First-principles data

According to ωB97M-V/C-PCM//B3LYP-D4 with no outer waters, the complexation reaction [MoO₂(OH)₂(H₂O)] + H₃PO₄ → [MoO₂(H₂PO₄)(OH)(H₂O)₂] in water (ligand, in any protonation state: phosphate) (remark: not checked against measurements, and ωB97M-V/SMD's mean absolute error on binding constants is 8.1 log units) has a log_10 K (25 °C) of 1.7. At the optB88-vdW//rev-vdW-DF2 level, the Al(CH₃)I* → Al(CH₃)* + I* step on the Al-terminated γ-TiAl(110) slab (remark: this method puts whole depositions too far uphill) shows a surface reaction energy ΔE, each adsorbate in its own cell of 0.00 eV. At the PBEsol (partly with r2SCAN force constants) + T-matrix and Boltzmann transport level, a Na atom occupying an In lattice site (Na_In) in InP (charge -2, no free-carrier scattering, 1e20 defects/cm³) (remark: the same calculation in r2SCAN missed its lab check on dopants that give free carriers; the defect's scattering is probably a little low) shows a mode-averaged phonon-defect scattering rate at ν = 0.5 THz of 0.33 ns⁻¹, a mode-averaged phonon-defect scattering rate at ν = 1 THz of 12 ns⁻¹, a mode-averaged phonon-defect scattering rate at ν = 1.5 THz of 110 ns⁻¹, a mode-averaged phonon-defect scattering rate at ν = 2 THz of 59 ns⁻¹ and a mode-averaged phonon-defect scattering rate at ν = 3 THz of 18 ns⁻¹. According to transition-state theory on HSE06-D3(BJ)//r2SCAN+rVV10, the reaction O-H* + Ru(acac)3 → O-Ru(acac)2* + Hacac (Ru(acac)3 = tris(acetylacetonato)ruthenium) at a full inhibitor layer of (dimethylamino)trimethylsilane (bound by SiMe3(NMe2) + H* → SiC3H9* + C2H7N; 2.8 per nm²) on amorphous SiO₂ surface with an OH density of 4.1 nm⁻² (1.45 nm² cell, gas at 10 Pa) (remark: not checked against measurements; from a constrained structure, not a true saddle; one patch of a glass that a learned potential made; the slab has a lower form; with estimated vibrations) has a log10 of the reaction probability at 250 °C of -39.5. At the harmonic transition-state theory on rev-vdW-DF2 level, the reaction Ti(N(CH3)2)Cl* → Ti(N(CH3)2)* + Cl* on Si-terminated C49-TiSi2(021) (axes a < c < b) (remark: this method missed its lab check on barriers) shows a 200 °C forward rate constant, log10(k/s⁻¹) of 5.2, a 300 °C forward rate constant, log10(k/s⁻¹) of 6.7, a 400 °C forward rate constant, log10(k/s⁻¹) of 7.7 and a log10 of the reverse rate constant in s⁻¹ at 300 °C, per site at unit coverages of 7.4. At the r2SCAN+rVV10 level, the reaction GeH3C4H9(g) → GeH2C4H9* + H* (dissociative adsorption) at the two atoms of one dimer (bare Si and bare Si) on 2×1-reconstructed clean Si(001) (2.36 nm² cell) shows a transition-state interatomic distance of the Ge–Si bond made in the reaction of 3.03 angstrom, a transition-state interatomic distance of the H–Si bond made in the reaction of 1.59 angstrom, a R(Ge-H) in the transition-state geometry, bond broken of 1.82 angstrom and a lower bound on the imaginary vibrational wavenumber of the transition state of 106 cm⁻¹. According to rev-vdW-DF2//r2SCAN+rVV10, the reaction BuSH → SBu* + H* (by S-H scission; BuSH = butanethiol) on amorphous WO3 with 4.1 OH per nm² (a model of tungsten's native oxide) (1.46 nm² cell) (remark: not checked against measurements; one patch of a glass that a learned potential made) has an energy of the adsorbed products relative to the separated reactants of -0.31 eV. According to transition-state theory on optB88-vdW//r2SCAN+rVV10, the reaction [C5H6O2]H* + Ru(dmpd)2 → [C5H6O2]Ru(dmpd)* + Hdmpd (Ru(dmpd)2 = bis(2,4-dimethylpentadienyl)ruthenium) at a full inhibitor layer of acetylacetone (enol) (bound by Hacac → C5H7O2* + ½ H2; 2.5 per nm²) on clean (0001) facet of Ru (1.57 nm² cell, gas at 10 Pa) (remark: not checked against measurements; with estimated vibrations) has a log10 of the site-normalized net reaction rate in s⁻¹ at 150 °C, with competing channels neglected of -10.7, a log10 of the site-normalized net reaction rate in s⁻¹ at 250 °C, with competing channels neglected of -9.2 and a log10 of the site-normalized net reaction rate in s⁻¹ at 350 °C, with competing channels neglected of -8.1. According to scalar-relativistic r2SCAN, an isolated pair of neutral N and Kr atoms (lowest electronic state found, classical scattering by the repulsive part of the potential, by centre-of-mass energy) (remark: not checked against measurements) has a diffusion cross-section Q⁽¹⁾ at E = 100 eV of 2.60 Å², a diffusion cross-section Q⁽¹⁾ at E = 300 eV of 1.51 Å², a diffusion cross-section Q⁽¹⁾ at E = 1000 eV of 0.688 Å² and a diffusion cross-section Q⁽¹⁾ at E = 3000 eV of 0.300 Å². According to PBE0-D3(BJ)//ωB97X-D3(BJ), dissociative electron capture by gaseous RuO₃F₂ to give RuO₂F₂ + O⁻ (remark: not checked against measurements) has a 0 K thermochemical threshold energy of 0.47 eV. At the PBEsol at r2SCAN's lattice level, a N–Hf defect pair (Nᵢ–Hf_Al) in AlN (charge -2, Cs symmetry, local vibrational mode: the 2nd highest of 3, mostly of atoms other than the defect's N) shows a harmonic frequency calculated in the 72-atom host supercell with one k-point of 998 cm⁻¹. At the B2GP-PLYP-D3(BJ)//ωB97X-D3(BJ) level, the gas-phase dissociative ionization e⁻ + MoOCl4 → MoOCl3 + Cl⁺ + 2 e⁻ (remark: not checked against measurements) shows a 0 K thermochemical threshold energy of 15.10 eV. According to PBE0-D3(BJ)//ωB97X-D3(BJ), the gas-phase abstraction Hf(N(CH3)2)4 + H → Hf(CH3NCH2)(N(CH3)2)3 + H2 (remark: the same calculation in ωB97M-V missed its lab check on activation energies) has an activation enthalpy at 298 K relative to the separated reactants on the doublet surface of -5.0 kJ mol⁻¹. At the RPBE//rev-vdW-DF2 level, the reaction Al(C₂H₅)₂* + CuI* → Al(C₂H₅)₂I* + Cu* on the Al-terminated θ-CuAl₂(001) surface (remark: this method puts whole depositions too far uphill; the surface itself rearranges) shows a surface reaction energy ΔE, each adsorbate in its own cell of 0.06 eV. According to ωB97X-D3(BJ), gaseous CuCp(thf) (name: (cyclopentadienyl)(tetrahydrofuran)copper) has a Hirshfeld charge on Cu of 0.31 e, a net Hirshfeld charge on the C₅H₅ ligand of -0.48 e and a Hirshfeld charge on the tetrahydrofuran ligand of 0.16 e. At the transition-state theory on optB88-vdW//r2SCAN+rVV10 level, the reaction [C4H9S]* + MoCl5 → Cl* + [C4H9S]MoCl4 at a full inhibitor layer of butanethiol (bound by BuSH + OH* → C4H9S* + H2O; 5.7 per nm²), less one molecule per cell, on wurtzite CoO(0001) with 5.7 bridging OH per nm² (a model of native cobalt oxide) (1.40 nm² cell, gas at 10 Pa) (remark: not checked against measurements; from a constrained structure, not a true saddle; its electronic state is in doubt; the adsorbed precursor is ionized, so this holds only at about one per cell; the top may be a constrained point on the way into the layer; this method nearly closes the oxide's gap; with estimated vibrations) shows an Arrhenius E_a of the reaction from the adsorbed state at 400 °C of 1.45 eV and a lg(k/s⁻¹) for the reaction starting from the adsorbed state, 400 °C of 1.3.